First-principles data

We ran RPBE on the Σ17 (410)[001] symmetric tilt grain boundary in fcc Cu (remark: not checked against measurements) and found that its work of separation into two free surfaces is 1.94 J m-2.

We ran GGA-PBEsol on the (332)[1-10] symmetric tilt grain boundary in C11b WSi2 (remark: not checked against measurements) and found that its work of separation into two free surfaces is 3.49 J m-2.

We ran r²SCAN on a contact between two silicon-terminated (111) faces of fluorite-phase CoSi₂ with 3.3 nitrogen atoms per square nanometer in between (bottom-up layer sequence, 0° between close-packed rows, leads aligned with one another) (remark: this method missed its lab check; an idealized interface; a lower structure may exist) and found that its W_sep (weakest cleavage plane) is 3.09 J m-2.

When the Σ37 (743)[-111] symmetric tilt grain boundary in bcc W is calculated with GGA-PBEsol (remark: not checked against measurements; may depend on the cell's size), the work of separation into two free surfaces is 5.76 J m-2.

When the symmetric tilt grain boundary on the (114) plane about the [1-10] axis in MoSi₂ (C11b structure) is calculated with RPBE (remark: not checked against measurements), the work of separation into two free surfaces is 3.02 J m-2.

We ran GGA-PBEsol on the Σ3 (111)[1-10] symmetric tilt grain boundary in diamond-cubic Si (remark: not checked against measurements) and found that its work of separation into two free surfaces is 3.28 J m-2.

When the Σ35 (513)[11-2] symmetric tilt grain boundary in fcc Ag is calculated with RPBE (remark: not checked against measurements), the work of separation into two free surfaces is 1.00 J m-2.

When the Σ9 (114)[1-10] symmetric tilt grain boundary in bcc Ta is calculated with r²SCAN (remark: not checked against measurements; may depend on the cell's size), the work of separation into two free surfaces is 4.51 J m-2.

We ran RPBE on the (32-51) twin boundary in hcp Ru (remark: not checked against measurements) and found that its work of separation into two free surfaces is 4.36 J m-2.

We ran RPBE on [1-210]-tilt (20-21) symmetric grain boundary in hexagonal close-packed zirconium (remark: not checked against measurements) and found that its work of separation into two free surfaces is 2.74 J m-2.

When two Os₂Al₃-type Ru₂Al₃(110) electrodes joined by 8 Cl atoms per nm² (stacking from bottom to top, close-packed rows parallel) is calculated with GGA-PBEsol (remark: the same calculation in r2SCAN missed its lab check; an idealized interface), the W_sep (weakest cleavage plane) is 0.30 J m-2.

When the Σ51 (551)[1-10] symmetric tilt grain boundary in rock-salt TaC is calculated with RPBE (remark: not checked against measurements), the work of separation into two free surfaces is 4.33 J m-2.

When the Σ3 [1-10] (44-5)/(-2-27) asymmetric tilt boundary in CsCl-type RhAl is calculated with GGA-PBEsol (remark: not checked against measurements), the work of separation into two free surfaces is 4.05 J m-2.

We ran GGA-PBEsol on the symmetric (503)[010] tilt boundary of a β-Sn bicrystal (remark: not checked against measurements; the work of separation may be too high; the cut leaves faces that lie above the crystal's plain ones; may depend on the cell's size; the boundary is a wide layer) and found that its work of separation into two free surfaces is 0.89 J m-2.

When the (032) twin in C54 TiSi₂ (cell setting with a < b < c) is calculated with r²SCAN (remark: not checked against measurements), the work of separation into two free surfaces is 2.80 J m-2.

When the Σ13 (111) twist grain boundary in fcc Ir is calculated with RPBE (remark: not checked against measurements), the work of separation into two free surfaces is 3.38 J m-2.

When the Σ35 (513)[11-2] symmetric tilt grain boundary in fcc Al is calculated with r²SCAN (remark: not checked against measurements), the work of separation into two free surfaces is 1.68 J m-2.

When two CsCl-type RuAl(110) electrodes joined by 3.2 C atoms per nm² (stacking from bottom to top, close-packed rows parallel) is calculated with GGA-PBEsol (remark: the same calculation in r2SCAN missed its lab check; an idealized interface; a lower structure may exist), the W_sep (weakest cleavage plane) is 4.53 J m-2.

We ran GGA-PBEsol on the Σ7 (21-30) twin boundary in WC-type MoP (remark: not checked against measurements) and found that its work of separation into two free surfaces is 4.27 J m-2.

We ran RPBE on the fcc Rh(111) / 3.6 O atoms per nm² / fcc Rh(111) junction (listed from the bottom up, close-packed rows parallel, the two leads aligned) (remark: the same calculation in r2SCAN missed its lab check; an idealized interface) and found that its W_sep (weakest cleavage plane) is 2.45 J m-2.

We ran RPBE on the twin boundary on (21-33) in WC-type TaN (remark: not checked against measurements; a lower structure may exist; the cut leaves faces that lie above the crystal's plain ones) and found that its work of separation into two free surfaces is 3.20 J m-2.

We ran r²SCAN on the Σ19 (331)[1-10] symmetric tilt grain boundary in CsCl-type IrAl (remark: not checked against measurements) and found that its work of separation into two free surfaces is 3.04 J m-2.

We ran RPBE on the junction of face-centered cubic copper (111) and hexagonal close-packed ruthenium (0001) with 6.8 fluorine atoms per square nanometer between them (stacking from bottom to top, 13:12 coincidence cell, strain ≤ 1.4%, close-packed rows rotated by 16° from one crystal to the next) (remark: the same calculation in r2SCAN missed its lab check; an idealized interface; the parted faces rebuild; a lower structure may exist) and found that its W_sep (weakest cleavage plane) is 0.66 J m-2.

When the Rh2Si-terminated MnP-type RhSi(101) / 7.7 O atoms per nm² / Rh2Si-terminated MnP-type RhSi(101) junction (listed from the bottom up, close-packed rows parallel, the two leads twinned) is calculated with r²SCAN (remark: this method missed its lab check; an idealized interface; the parted faces rebuild; a lower structure may exist), the W_sep (weakest cleavage plane) is 2.27 J m-2.

We ran GGA-PBEsol on the Σ13 (431)[-111] symmetric tilt grain boundary in bcc Nb (remark: not checked against measurements; the work of separation may be too high; may depend on the cell's size) and found that its work of separation into two free surfaces is 3.90 J m-2.

We ran RPBE on the bcc Mo(110)/Cl (3.6 atoms/nm²)/bcc Mo(110) interface (stacking from bottom to top, close-packed rows parallel) (remark: the same calculation in r2SCAN missed its lab check; an idealized interface) and found that its W_sep (weakest cleavage plane) is 2.52 J m-2.

We ran r²SCAN on the symmetric (331)[1-10] tilt boundary of a rutile SnO₂ bicrystal (remark: not checked against measurements; a lower structure may exist) and found that its work of separation into two free surfaces is 1.77 J m-2.

When the (-101) twin plane in monoclinic HfO₂ is calculated with GGA-PBEsol (remark: not checked against measurements), the work of separation into two free surfaces is 2.30 J m-2.

When the coincidence interface of Si-terminated CoSi2(111) with Al-terminated α-Al2O3(0001) (near-coincidence 7:4 cell, rotated through 19.1°, Al₂O₃ layer under 4.5% and 4.5% in-plane strain) is calculated with RPBE (remark: the same calculation in r2SCAN missed its lab check; an idealized interface; the partner is strained, as a thick film wouldn't be; its electronic or magnetic state is unsure; a thicker oxide gives another form and work of separation), the work of separation with each face keeping its interfacial atoms is 0.43 J m-2.

We ran RPBE on the Σ3 (110) twist grain boundary in bcc Fe (remark: not checked against measurements) and found that its work of separation into two free surfaces is 3.98 J m-2.

When the Σ17(334)[1-10] STGB in rocksalt TiN is calculated with RPBE (remark: not checked against measurements), the work of separation into two free surfaces is 3.02 J m-2.

When two CsCl-type NiAl(110) electrodes joined by 12.1 C atoms per nm² (stacking from bottom to top, close-packed rows parallel) is calculated with RPBE (remark: the same calculation in r2SCAN missed its lab check; an idealized interface), the W_sep (weakest cleavage plane) is 1.62 J m-2.